crystal & space group & experimental value & theory & result \\
\hline
Ba2H2S & P-3m1, no. 164 & - & r²SCAN+rVV10 & crystal density 4.01 g/cm^3; E_compound − E_competing phases 32 meV per atom; cohesive energy per atom 3.78 eV atom⁻¹ \\
calcium pyrotantalate & Fd-3m, no. 227 & - & r²SCAN+rVV10 & crystal density 6.53 g/cm^3; E_compound − E_competing phases 15 meV per atom; cohesive energy per atom 7.06 eV atom⁻¹ \\
CdBe2Te3 & Cmc21 & - & r²SCAN+rVV10 & crystal density 5.49 g/cm^3; cohesive energy per atom 3.22 eV atom⁻¹ \\
antifluorite dirhodium phosphide & - & density 9.13 g/cm³ (cubic) & r2SCAN & crystal density 9.42 g/cm^3; E_compound − E_competing phases -213 meV per atom; cohesive energy per atom 5.59 eV atom⁻¹; density of states at the Fermi energy 0.30 per eV per atom \\
double perovskite calcium orthotellurate & - & - & r2SCAN & crystal density 4.40 g/cm^3; E_compound − E_competing phases -72 meV per atom; cohesive energy per atom 5.17 eV atom⁻¹ \\
NaZn2GaTe4 & I-42m, no. 121 & - & r²SCAN+rVV10 & crystal density 4.96 g/cm^3; E_compound − E_competing phases 59 meV per atom; cohesive energy per atom 2.75 eV atom⁻¹ \\
La2PdCu3 & Fmmm, no. 69 & - & r2SCAN & crystal density 7.57 g/cm^3; E_compound − E_competing phases 8 meV per atom; cohesive energy per atom 4.32 eV atom⁻¹; density of states at the Fermi energy 0.74 per eV per atom \\
Zr5MnSb2 & I4/mcm & - & r2SCAN & crystal density 7.27 g/cm^3; E_compound − E_competing phases 4 meV per atom; cohesive energy per atom 5.19 eV atom⁻¹; density of states at the Fermi energy 0.62 per eV per atom \\